Simulation summary

Q: What does LDA give for HgMn$_{3}$Te$_{4}$ [No. 164] (NSP calculation) (remark: doubtful: it includes the strain energy of another functional's geometry)?
A: The energy difference ΔE with respect to the ferromagnetically initialised state is 25.09 meV per Mn atom.

Task: estimate the GGA-PBE result for ordered Hf$_{0.5}$Zr$_{0.5}$C [No. 160].
Answer: cell volume per atom 16 A^3/atom

Q: What does GGA-PBEsol give for LaScAl$_{2}$O$_{6}$ [No. 44] (+3% isotropic strain within the (010) plane)?
A: The strain energy is 20.14 meV per atom and the average of the two in-plane principal stresses (tension taken as positive) is 10.36 GPa.

Task: estimate the GGA-PBEsol result for ordered Si$_{0.5}$Ge$_{0.25}$Sn$_{0.25}$ [No. 115] (ε = -3% along [001], all other strain components zero).
Answer: strain energy 8.262 meV per atom and uniaxial tensile stress (negative in compression) -3.577 GPa

Task: estimate the GGA-PBE result for NaLiTaNbO$_{6}$ [No. 5] (+2% isotropic strain within the (100) plane).
Answer: cell volume per atom 14 A^3/atom

Task: estimate the PBE0@PBE result for an atomically thin sheet of ordered In$_{0.5}$Ga$_{0.5}$Te (remark: doubtful).
Answer: conduction band minimum below the vacuum level 3.4 eV

Q: What does SevenNet-0 (machine-learned potential) give for YAgOTe [No. 160]?
A: The cell volume per atom is 21 A^3/atom.

Q: What does GGA-PBE give for Be3NBi [Pmmm]?
A: The E$_{form}$ is 0.1 eV per atom.

Q: What does TPSS give for cristobalite-type BAsO4 [I-4] (+3% biaxial strain in the (001) plane, other dimensions held)?
A: The calculated lowest direct bandgap is 4.844 eV.

Q: What does HSE06@PBE give for a sheet of LiNbCl6?
A: The conduction band minimum below the vacuum level is 4.6 eV.

Task: estimate the GGA-PBE result for AgInCuSn [No. 6].
Answer: cell volume per atom 21 A^3/atom

Task: estimate the r²SCAN result for CuAlCl$_{4}$ [No. 112] (sheared by +3% between the [001] and [110] axes).
Answer: directionally averaged hole effective mass (harmonic mean) 2.813 mₑ